diamond (111) slab with every top-layer C capped by a single H, band of the antisymmetric deformation of CH3 bonded to Si (6 modes per cell) at the reacting site after the step C-H* + SiMe3(NMe2) → C-SiMe3* + HNMe2, lateral cell size 0.9 nm² by r2SCAN+rVV10 (remark: the product may have lower forms) => mean harmonic wavenumber weighted by IR intensity 1457 cm^-1, harmonic wavenumber after deuteration (H → D) 1051 cm^-1
amorphous oxide with a metal composition of In:Ga:Zn = 2:3:1, In atom (neighbours O at 2.08, 2.08, 2.20, 2.23, 2.29 and 2.50 Å; nearest metal Ga at 3.03 Å; 3.99 Å from the defect) at interstitial H (charge 0; as H on metal; nearest metals Zn at 1.8 Å, Ga at 2.2 Å, In at 2.5 Å, Ga at 3.2 Å and Ga at 3.4 Å) by HSE06 on r2SCAN geometries (remark: a learned potential made the glass; the structure isn't a minimum in HSE06; this form is never the stable one in HSE06) => s-orbital spin population in the atom's PAW sphere -0.001 electrons, n$_{p}$↑ − n$_{p}$↓ within the atomic PAW sphere 0.002 electrons, d contribution to the atomic spin moment inside the PAW sphere 0.004 electrons
clean Si-Co-Si trilayer-terminated CoSi$_{2}$(111), Cl atom (in Cl2Si; bonded to Si; one of 2 alike) of reacted SiCl4 (split into Cl2Si (on Co) and 2 × Cl (on Co and Si)), adsorbed at a surface density of 0.91 × 10¹⁴ per cm² by RPBE ΔSCF on r2SCAN+rVV10 geometries (remark: not checked against measurements; other products may be lower) => Cl 2p3/2 CLS vs. Si-bonded Cl in gas-phase SiCl$_{4}$ (WF of the adsorbate-free surface added) -2.33 eV
amorphous In-Ga-Zn oxide (In:Ga:Zn = 1:2:1), O atom (neighbours Ga at 1.82 Å (which has 4 O), Zn at 1.93 Å (4 O), In at 2.18 Å (6 O), Zn at 2.37 Å (5 O)), defect-free, quenched sample 3, 1 eV broadening, energy scale calibrated to ZnO's measured peak by r2SCAN with half a core hole (remark: such values missed their lab check; a learned potential made the glass) => onset energy of the oxygen K-edge NEXAFS spectrum at the 0.25 Mb level 532.18 eV, absorption-weighted mean photon energy ⟨E⟩ at the O K edge from 528 to 548 eV 539.04 eV, energy of the 1st of 3 peaks in the oxygen K-edge X-ray absorption spectrum 535.3 eV, O K-edge absorption peak energy (2nd of 3 peaks) 539.2 eV, position of the 3rd of 3 oxygen K-edge X-ray absorption peaks 545.1 eV
substitutional nitrogen impurity (N_O) in amorphous InGaZnO$_{4}$ prepared by melt quenching at 270 K/ps, n-type limit (E$_{F}$ at the CBM), ½N$_{2}$ and ½O$_{2}$ reservoirs, O site with pre-defect bonds Ga–O 1.87 and 1.92 Å, In–O 2.18 Å, Zn–O 2.22 Å by HISS (remark: a learned potential made the glass; not checked against measurements, and a related check on crystals missed; a single hole may be bound too weakly; one site in one model; may include the glass's own relaxation) => ΔE$_{f}$ (charge 0) 4.99 eV
gas-phase reaction Pt(MeCp)Me3 + HF → PtMe3F + MeCpH by PBE0-D3(BJ) => modulus of the imaginary harmonic frequency of the transition structure 812 cm^-1, length of the F-H bond being cleaved at the first-order saddle point 1.229 angstrom, length of the Pt-C bond being cleaved at the first-order saddle point 3.144 angstrom, C-H distance of the forming bond at the TS 1.313 angstrom, Pt-F distance of the forming bond at the TS 2.144 angstrom
surface reaction RuHF4(ads) + H(ads) → RuF4(ads) + H2(ads) on Ru(0001) by harmonic transition-state theory on rev-vdW-DF2 (remark: this method missed its lab check on barriers; a much lower path may exist; DFT didn't follow the whole path) => log10(k$_{f}$/s⁻¹) at 200 °C, per site at unit coverages -0.2, log10(k$_{f}$/s⁻¹) at 300 °C, per site at unit coverages 2.2, log10(k$_{f}$/s⁻¹) at 400 °C, per site at unit coverages 3.8, log10 of the reverse rate constant in s⁻¹ at 300 °C, per site at unit coverages 4.2
ZrSiO4 in I41/amd, Br on O's site by DD-RSH-CAM (remark: this method missed its lab check) => charge-state transition level (+/-) referenced to the VBM 6.03 eV, charge-state transition level (+/-) under the CBM 1.95 eV
wurtzite-structure GaN with 16.7% of its cation sites occupied by Lu, (0001) film, ε$_{xx}$ = ε$_{yy}$ = -2%, single SQS cell (Ga$_{40}$Lu$_{8}$N$_{48}$) by r2SCAN+rVV10 => theoretical density 7.143 g/cm3, effective polar phonon frequency normal to the c axis 555 cm^-1, effective IR-active phonon frequency for E ∥ c 514 cm^-1
α-cristobalite SiO2(101) with 4.9 F per nm², reaction Si* + F* + H(Me2amd)(g) → Si(Me2amd)* + HF(g) (Me2amd = N,N'-dimethylacetamidinate) at a top Si atom (originally bonded to 3 O and 1 F), 1.63 nm² cell by ωB97M-V//r2SCAN+rVV10 (remark: not checked against measurements) => reaction energy of the ligand's uptake 0.65 eV
N vacancy close to the GaN(0001)/Al$_{2}$O$_{3}$ interface, 0.9 Å into GaN from interface 2, N-face GaN (000$\bar{1}$) / Al$_{2}$O$_{3}$, mixed 1 Al, 3 Ga coordination by TASK (remark: one site in one model; the same calculation in HSE06 missed its lab check) => defect transition level (+1/0) above E$_{V}$ of GaN 3.03 eV
amorphous In-Ga-Zn oxide (In:Ga:Zn = 10:1:1), In atom (neighbours O at 2.04, 2.17, 2.26, 2.28 and 2.29 Å; nearest metal In at 2.99 Å; 2.83 Å from the defect) at an O vacancy holding one H (charge 0; as H on metal; the missing O was bonded to 4 In; nearest metals In at 1.9 Å, In at 2.3 Å, Zn at 2.6 Å, In at 2.8 Å and In at 2.9 Å) by HSE06 on r2SCAN geometries (remark: not checked against measurements; a learned potential made the glass; it may ionize in a larger cell; this method's Ga and In couplings were 30 to 70% too small in two measured radicals; the isotropic part lacks core polarization; this form is never the stable one in HSE06) => isotropic hyperfine parameter a for In-115 1470 MHz, A$_{min}$(¹¹⁵In) (hyperfine principal value of smallest magnitude) 1420 MHz, principal value of A(¹¹⁵In) with the second-largest magnitude 1423 MHz, principal value of A(¹¹⁵In) with the largest magnitude 1565 MHz
surface dissociation step CH$_{3}$CNCH$_{3}$* + * → CH$_{3}$NCCH$_{2}$* + H* on Al/Ni-terminated NiAl(110) by RPBE//rev-vdW-DF2 => activation barrier relative to the adsorbed reactant 1.26 eV
reaction Cu(dmap)2* → Cu(CH3N(CH3)CH2CH(CH2)O)(dmap)* + H* on Al-terminated θ-CuAl2(001) precovered with 1.1 dmap per nm², 1.83 nm² cell, dmap: 1-dimethylamino-2-propoxide by RPBE//rev-vdW-DF2 (remark: the surface itself rearranges; it binds differently on the clean surface) => transition-state destabilization relative to the clean surface, both energies referenced to the gas (positive = less stable) 1.03 eV
amorphous Si3N4 with 4.3 F and 4.3 NH per nm², etch step (*N)2SiF2 + CH3F(g) → (*N)SiF3 + *N(CH3) (CH3F breaking the Si-N back bond; once the site has reacted with 1 HF), at the Si that starts bonded to F at 1.58, F at 1.58, N at 1.72 and N at 1.74 Å, whose 1.72 Å bond breaks, 1.16 nm² cell by r2SCAN+rVV10 (remark: one patch of a glass that a learned potential made; one site of one small amorphous model; the surface is metastable, as it has a lower form) => Si-F distance at the transition state (a bond that the reaction forms) 1.78 Å, N-C distance at the transition state (a bond that the reaction forms) 2.33 Å, fluorine–carbon separation in the transition state for the bond that breaks 1.99 angstrom, silicon–nitrogen separation in the transition state for the bond that breaks 1.82 angstrom, TS imaginary frequency (lower bound) 498 cm^-1
amorphous Ga-Zn mixed oxide with a molar Ga-to-Zn ratio of 2:1, Ga atom (neighbours O at 1.87, 1.87, 1.98 and 2.12 Å; H at 1.73 Å; nearest metal Zn at 3.02 Å; 1.63 Å from the defect) at an O vacancy holding two H (charge +2; as one H on metal and a hydroxyl; the missing O was bonded to 3 Ga; nearest metals Ga at 1.6 Å, Ga at 2.0 Å, Ga at 2.3 Å, Zn at 3.1 Å and Ga at 3.2 Å) by HSE06 on r2SCAN geometries (remark: such values missed their lab check; a learned potential made the glass) => C_Q(⁷¹Ga) 12.7 MHz, electric field gradient asymmetry parameter 0.69
removal of NH$_{2}$ from gaseous VO(NH$_{2}$)$_{2}$ to leave VO(NH$_{2}$) by ωB97M-V//ωB97X-D3(BJ) (remark: not checked against measurements; unsure, as CCSD(T) disagrees) => 0 K bond dissociation energy 3.96 eV
amorphous Si$_{52}$N$_{56}$H$_{16}$ (a model of Si-rich SiN:H at 13 at.% H concentration), reaction Si-N + NH3 → Si-NH2 + H-N of one molecule with one Si-N bond, a single typical 1.75 Å bond between the attacked Si (bound to 4 N) and the leaving N (bound to 3 Si, angles to the bond 118° and 127°) by r2SCAN+rVV10 (remark: the glass is a bond-switching model; the attacked bond doesn't fully break; a higher saddle may lie on the way) => ZPE of the transition state minus that of the free gas and the empty glass -0.01 eV
the gas-phase dissociative ionization e⁻ + Al(NH2) → Al⁺ + NH2 + 2 e⁻ by ωB97M-V//ωB97X-D3(BJ) (remark: not checked against measurements) => 0 K thermochemical threshold energy 10.09 eV
the reaction 2 MoO2Cl2(g) + SiH(CH3)3(g) → Mo(s) + MoOCl2(g) + SiCl2(g) + 3 CO(g) + 5 H2(g) by ωB97M(2) with measured sublimation enthalpies (remark: the same calculation in ωB97M-V missed its lab check) => enthalpy change of the reaction at 298 K 7.06 eV
pseudomorphically strained Al thin film on an adsorbate-free ZrN(100) substrate by r2SCAN+rVV10 (remark: this method missed its lab check on wetting) => energy per atom to add ML 1, referenced to strain-free bulk metal (negative if wetting) 0.00 eV, film growth energy per atom for monolayer 2, referenced to the relaxed bulk metal 0.20 eV, film growth energy per atom for monolayer 3, referenced to the relaxed bulk metal 0.17 eV, γ(1 ML/substrate) − γ(bare substrate), with μ$_{metal}$ = E$_{bulk}$ 0.00 J m⁻², adsorption energy per atom of the first monolayer, free-atom reference (positive = exothermic) 3.74 eV
dissociative ionization of gaseous AsCl$_{2}$(NCO) by electron impact to give AsCl$_{2}$ + NCO⁺ + 2 e⁻ by B2GP-PLYP-D3(BJ)//ωB97X-D3(BJ) (remark: not checked against measurements) => 0 K thermochemical threshold energy 15.06 eV
LuIrGe in Pnma, r2SCAN structure, axes b < a < c by PBEsol => a-axis ρ₀λ figure of merit in the constant-mean-free-path approximation 41.1 ×10⁻¹⁶ Ω m², ρλ along the b axis at constant λ 25.8 ×10⁻¹⁶ Ω m², ρ₀λ product along c (constant mean free path approximation) 31.8 ×10⁻¹⁶ Ω m², ρ×λ figure of merit (constant mean free path, from the isotropic average of the conductivity tensor) 31.7 ×10⁻¹⁶ Ω m²
diamond cubic Si in Fd-3m, S on Si's site, charge +2, no free-carrier scattering, 1e20 defects/cm³ by HSE06 (partly with r2SCAN force constants) + T-matrix and Boltzmann transport (remark: the same calculation in r2SCAN missed its lab check on dopants that give free carriers; from a small supercell, whose images affect the defect strongly) => average inverse phonon lifetime due to defects at 1 THz 0.027 ns⁻¹, average inverse phonon lifetime due to defects at 1.5 THz 0.15 ns⁻¹, average inverse phonon lifetime due to defects at 2 THz 0.51 ns⁻¹, average inverse phonon lifetime due to defects at 3 THz 3.8 ns⁻¹, average inverse phonon lifetime due to defects at 4 THz 29 ns⁻¹, average inverse phonon lifetime due to defects at 6 THz 33 ns⁻¹
the asymmetric 52.2° grain boundary (3 -4 0)/(2 -11 10) (Σ75) in fcc Au by RPBE (remark: not checked against measurements; sensitive to the k-points; may depend on the cell's size) => excess energy of the grain boundary per unit area 0.32 J m⁻²
zinc-blende GeSi, silicon vacancy complexed with a carbon substitutional on silicon, an ordered alloy, charge -1, spin 1/2, about Cs symmetry, nucleus: Ge with 3 Si at 2.42 to 2.45 Å, 3.38 Å from the atom with the most spin by PBEsol on HSE06 geometries (remark: the ground state is unsure; may be spin-contaminated) => N↑ − N↓ in the atom's Voronoi cell 0.017 electrons
AsH$_{3}$ adsorbed on the bare (0001) facet of Co, coverage 1.19 × 10¹⁴ cm⁻², molecular state by vdW-DF2 (remark: the same calculation in r2SCAN+rVV10 missed its lab check; at best metastable, as a reacted form is lower in r2SCAN+rVV10) => energy of adsorption, negative when adsorption is favorable -0.48 eV
bilayer of WSSe (S-W-Se from the bottom) on WSe2 midway between AbA BcB and AbA CaC stacking, stacking order: bottom → top, anions: uppercase, in-plane lattices: strained to match by rev-vdW-DF2 in Quantum ESPRESSO on VASP's geometries (remark: not checked against measurements; sensitive to the choice of valence shells) => total energy relative to the AbA BcB configuration 18.18 meV per unit cell
Σ5 (430)/(100)[001] asymmetric tilt grain boundary in fcc Ir by r²SCAN => nearest-neighbor Ir-Ir distance (shortest) 2.45 angstrom
C dangling bond (backed by three C, a C on a Si site of the top layer) with N in place of the C near the interface of SiO2 on the polar faces of 4H-SiC (model 4), distance from interface 1 1.1 Å, within 4H-SiC, (0001) Si-face in contact with SiO$_{2}$ by r²SCAN (remark: one site in one model; the same calculation in HSE06 missed its lab check) => defect level (+1/0) above E$_{V}$ of 4H-SiC 0.46 eV
NH$_{2}$-terminated AlN(0001) with NH$_{3}$ replacing NH$_{2}$ on one in four of the top Al atoms, surface Al atom (bonded to 3 N, and to F of the adsorbate; 1.9 Å below the adsorbate-free surface's top heavy atom) beside reacted HF (split into F (on Al) and H (on N)), adsorbed at a surface density of 1.00 × 10¹⁴ per cm² by r2SCAN ΔSCF on r2SCAN+rVV10 geometries (remark: its lab check passed, but had no case like this; the slab has an unscreened polarization field; the slab's own field lowers the top's lines by roughly 0.55 eV against the substrate's; its calibration, in a metal, may not carry over; other products may be lower) => E$_{B}$(Al 2p3/2) (adsorbate-free surface E$_{vac}$ = 0, calibrated to one experimental line) 77.46 eV
intermetallic Ba$_{4}$Bi$_{3}$ in No. 220, geometry optimized at the r²SCAN level by PBEsol + Boltzmann transport with a constant mean free path (remark: the same calculation in r2SCAN missed its lab check; without dispersion, so weakly bound layers or chains may lie too far apart) => apparent carrier density 1/(e·abs(⟨R$_{H}$⟩)) at 295 K 0.431 ×10²² cm⁻³, Hall mobility μ$_{H}$ at 295 K per nanometer of mean free path 3.21 cm²/Vs